DFT results

Within HISS, one added water molecule (whole or as two hydroxyls) in amorphous In-Ga-Zn oxide (In:Ga:Zn = 4:2:3) (Fermi level at the conduction band minimum, against water vapour) (remark: a learned potential made the glass; not checked against measurements, and a related check on crystals missed; without dispersion) is found to have a standard deviation over sites beside voids of the formation energy (charge 0, as two hydroxyls) of 0.38 eV and a standard deviation over sites beside voids of the formation energy (charge 0, as a whole molecule) of 0.20 eV.
Within HISS, an interstitial N2 molecule in amorphous In-Zn oxide (In:Zn = 5:1) (Fermi level at the conduction band minimum, against N2 gas) (remark: a learned potential made the glass; not checked against measurements; without dispersion) is found to have a standard deviation of the defect formation energy over void-adjacent sites (q = 0) of 0.37 eV.
Within DFT-HSE06, the molecular O₂ interstitial defect in a-In₂O₃ (EF at the CBM, relative to O₂ gas) (remark: a learned potential made the glass; not checked against measurements, and a related check on crystals missed; without dispersion) is found to have a standard deviation of the defect formation energy over void-adjacent sites (q = 0) of 0.21 eV, a standard deviation of the defect formation energy over void-adjacent sites (q = -1) of 0.43 eV and a standard deviation of the defect formation energy over void-adjacent sites (q = -2) of 0.46 eV.
an interstitial H2 molecule in amorphous In-Ga-Zn oxide (In:Ga:Zn = 1:1:2) (Fermi level at the conduction band minimum, against H2 gas) was studied in HISS (remark: a learned potential made the glass; not checked against measurements), where its formation energy SD across sites bordering voids (H₂ undissociated, charge state 0) equals 0.14 eV.